DFT results

According to DFT (r2SCAN), the (100) surface of InGaAl2O6 (space group C2/c) has a valence band maximum below the vacuum level of 7.61 eV.
According to r²SCAN+rVV10, Zn₃Sn₃As₂P₄ (space group I4̄2d) has a bulk modulus of 72 GPa.
According to DFT (r2SCAN), the (010) surface of LaTaON2 (space group Pna21) has a γ_surf of 1.44 J/m².
According to r²SCAN+rVV10, Sr₅Bi₂Te₂ (space group R3) has a bulk modulus of 33 GPa.
At the DFT (r2SCAN) level, Ta₂V₂C₃ (space group C2/m) shows a bulk modulus of 248 GPa.
According to DFT (r2SCAN), the Y₂ThSiON₄(021) surface (space group Cmc2₁) has a γ_surf of 1.37 J/m².
At the DFT (r2SCAN) level, CaCdBe₂F₈ (space group I4̄m2) shows a net spin moment of 0.00 μ_B/atom.
At the G₀W₀@r²SCAN, with spin-orbit coupling where it matters, averaged at 300 K level, Cs3BS3 (space group R-3c) (start: r²SCAN, carriers: holes) shows a ⟨mh*⟩ (G₀W₀) of 4.45 m0.
According to DFT (r2SCAN), KTiRu2O6 (space group Cmcm) has a bulk modulus of 63 GPa.
At the DFT (r2SCAN) level, LaTa₂O₅N (space group Pnma) shows a ΔEf of -3.03 eV atom⁻¹.
At the DFT (r2SCAN) level, the LaCeN₃(100) surface (space group Cmcm) shows a γ_surf of 0.80 J/m².
At the DFT (r2SCAN) level, Zr₄Al₄C₇ (space group P3̄m1) shows a modulus of rigidity of 148 GPa and a Young's modulus (Y) of 357 GPa.